Calculated properties

We ran r2SCAN meta-GGA on ScNiAlN (P4/nmm) and found that its D(EF) is 0.35 per eV per atom.
We ran r2SCAN meta-GGA on Ti3PdPt2Zn2Al (Amm2) and found that its free-carrier plasma frequency is 2.38 eV, its root-mean-square Fermi velocity is 3.15 ×10⁵ m/s, its product of resistivity and mean free path is 28.8 ×10⁻¹⁶ Ω m², its min. plasma freq. is 1.76 eV, its ωp,max is 3.17 eV and its ρλ product along the best axis is 16.1 ×10⁻¹⁶ Ω m².
When LiCmF4 (I4_1/a) is calculated with HSE06 hybrid DFT, the calculated minimum direct band gap is 7.56 eV and the calculated band gap with SOC is 6.57 eV.
We ran r2SCAN meta-GGA on Hf2Nb2Pd (I4/mmm) and found that its bulk elastic modulus is 155 GPa.
When MgSn2Sb2 (Cmc2_1) is calculated with HSE06 hybrid DFT, the calculated band gap with SOC is 0.00 eV.
When LaCu2Zn (R3m) is calculated with r2SCAN meta-GGA, the 5d-projected electron count per La site in the occupied bands is 2.5, the occupied La 5d band center relative to the Fermi level is -1.93 eV, the 4f-projected electron count per La site in the occupied bands is 0.2, the occupied La 4f band center relative to the Fermi level is -1.71 eV, the 3d-projected electron count per Cu site in the occupied bands is 9.8 and the occupied Cu 3d band center relative to the Fermi level is -3.17 eV.
When Sr2(CO3)2Cl (C2/m) is calculated with HSE06 hybrid DFT, the magnitude of the largest O magnetic moment within atomic spheres is 0.13 μ_B.
When Ru3AuAl4 (Pmmm) is calculated with r2SCAN meta-GGA, the bulk resistivity times mean free path along the axis where the product is largest is 22.7 ×10⁻¹⁶ Ω m².
When SrPdAl4 (Cmcm) is calculated with r2SCAN meta-GGA, the principal component of the electric field gradient at the strontium site is 4.66 ×10²¹ V/m², the EFG asymmetry (Sr) is 0.32, the absolute value of the nuclear quadrupole coupling constant of strontium is 34.4 MHz, the highest ν_NQR(Sr) is 5.68 MHz, the principal component of the electric field gradient at the palladium site is 1.97 ×10²¹ V/m² and the EFG asymmetry (Pd) is 0.94.
We ran r2SCAN meta-GGA on Zr6Zn5Ga (Immm) and found that its formation energy is -0.36 eV/atom.
When Ti2TaGe (P4/mmm) is calculated with r2SCAN meta-GGA, the Ti 3d PDOS at EF (states/eV/Ti atom) is 0.96, the Ta 5d PDOS at EF (states/eV/Ta atom) is 0.72, the Ge 4s PDOS at EF (states/eV/Ge atom) is 0.012 and the Ge 4p PDOS at EF (states/eV/Ge atom) is 0.23.
When Ni2RhIr (Pmm2) is calculated with r2SCAN meta-GGA, the D(EF) is 1.15 per eV per atom.